Calculated properties

Calculations on ZrVZn in Imma with r2SCAN (remark: doubtful: it includes the strain energy of another functional's geometry) yield an alloy formation enthalpy from the Fd-3m parent compounds ZrV2 and ZrZn2 of 1.718 meV per atom.